With r²SCAN+U, we obtain for monoclinic manganese(II) arsenate [P21/c] a shear modulus of 32 GPa and a Young's modulus of elasticity of 84 GPa.
Calculations on orthorhombic B4CrGd [Pbam] with r2SCAN yield a shear modulus of 206 GPa and a Young's modulus of elasticity of 460 GPa.
With r2SCAN, we obtain for tetragonal SbSc5Te4 [I4/m] a shear modulus of 34 GPa and a Young's modulus of elasticity of 87 GPa.
Calculations on hexagonal Al3FeGe2Mg3 [P-62m] with r2SCAN yield a shear modulus of 44 GPa and a Young's modulus of elasticity of 111 GPa.